DFT-r2SCAN run on barium orthotitanate (Ba2TiO4) (Fmm2, orthorhombic) finished: electronic contribution to the dielectric constant = 4.63, min. optical phonon freq. (Γ point) = 99 1/cm, wavenumber of the highest vibrational mode at the Brillouin zone center with TO–LO splitting = 623 1/cm, mean polar phonon frequency = 162 1/cm
DFT-r2SCAN run on barium oxide (BaO) (P63/mmc, hexagonal) finished: electronic contribution to the dielectric constant = 3.44, min. optical phonon freq. (Γ point) = 78 1/cm, wavenumber of the highest vibrational mode at the Brillouin zone center with TO–LO splitting = 424 1/cm; vs measured: BaO (Fm-3m): electronic permittivity = 4 (298 K)
HSE06, on the structure from r2SCAN run on nickel titanate (NiTiO3) (R3c, rhombohedral) finished: electronic contribution to the dielectric constant = 5.24
DFT-r2SCAN run on sodium aluminate (NaAlO2) (I-42d, tetragonal) finished: electronic contribution to the dielectric constant = 2.52, lowest optic-mode frequency ω_opt,min = 145 1/cm, wavenumber of the highest vibrational mode at the Brillouin zone center with TO–LO splitting = 918 1/cm, 1/ε∞ − 1/ε_0 = 0.242
DFT-r2SCAN run on Ga2TaNb3O12 (Cmmm, orthorhombic) finished: electronic contribution to the dielectric constant = 7.29, lowest optic-mode frequency ω_opt,min = -105 1/cm, wavenumber of the highest vibrational mode at the Brillouin zone center with TO–LO splitting = 855 1/cm, largest principal refractive index = 3.26, largest principal Born effective charge of Nb = 9.00 e
DFT-r2SCAN run on ScAlCTe (P41, tetragonal) finished: electronic contribution to the dielectric constant = 9.29, min. optical phonon freq. (Γ point) = 15 1/cm, wavenumber of the highest vibrational mode at the Brillouin zone center with TO–LO splitting = 784 1/cm, mean polar phonon frequency = 177 1/cm